[r²SCAN] nitrogen substituting for oxygen in amorphous InGaZnO₄ generated with a cooling rate of 3 K/ps, at an O site originally bonded to Ga at 1.89 Å, Ga at 1.89 Å, Ga at 1.92 Å, Fermi level at the conduction band minimum, against ½N2 and ½O2 (remark: a learned potential made the glass; not checked against measurements, and a related check on crystals missed; one site in one model): formation energy in charge state -1 = 3.64 eV
[r²SCAN on HSE06 geometries] baddeleyite-type HfO₂, S_O defect, charge -1, spin 1/2, on the O site with 3 Hf at a mean 2.08 Å, about C1 symmetry, nucleus: O with 3 Hf at 2.02 to 2.15 Å, 2.15 Å from the atom with the most spin: ¹⁷O C_Q = 1.46 MHz, spin-up minus spin-down electron count in the atom's Voronoi cell = 0.048 electrons
[HSE] α-quartz O₂Si, Auᵢ defect, charge +2, spin 1/2, about C2 symmetry, nucleus: O with 2 Si at 1.62 to 1.66 Å, 2.58 Å from the atom with the most spin, mean of 2 alike: p-projected spin magnetization within the atom's PAW sphere = 0.028 electrons
[harmonic transition-state theory on rev-vdW-DF2] scission of surface-bound CCHCC into surface-bound CHCC and a carbon adatom on Ru(0001) (remark: this method missed its lab check on barriers): log10 k_fwd (s⁻¹) at 200 °C = 2.1, log10 k_fwd (s⁻¹) at 300 °C = 4.0, log10 k_fwd (s⁻¹) at 400 °C = 5.4, log10 of the reverse rate constant in s⁻¹ at 300 °C, per site at unit coverages = 2.7